r2SCAN+rVV10 run on monoclinic GeAs finished: compression modulus = 34 GPa
r2SCAN meta-GGA run on KCu₂Se₂ [I4/mmm, tetragonal] finished: compression modulus = 38 GPa
r2SCAN meta-GGA run on Rh₂SnSi [Pmmn, orthorhombic] finished: compression modulus = 168 GPa
r2SCAN meta-GGA run on Ca2Pt3O8 [R-3m] finished: compression modulus = 133 GPa
r2SCAN+U run on orthorhombic TmCrO₃ finished: compression modulus = 215 GPa
r2SCAN meta-GGA run on Cd₂Ge₂AsP₃ [C2, monoclinic] finished: compression modulus = 70 GPa
r2SCAN meta-GGA run on spinel MnV₂O₄ finished: compression modulus = 177 GPa
r2SCAN+rVV10 run on orthorhombic NiGe [Pnma, orthorhombic] finished: compression modulus = 155 GPa